DFT results

AgAuYMg(110) surface [F-43m, cubic], film thickness 4.9 Å; SevenNet-0 (machine-learned potential); surface energy σ 0.80 J m-2